Computed values

- Hf2Ti2Ni4Si3Ge in Cm: HSE mixing enthalpy with respect to R3m HfTiNi$_{2}$Si$_{2}$ and R3m HfTiNi$_{2}$Ge$_{2}$ 3.665 meV atom⁻¹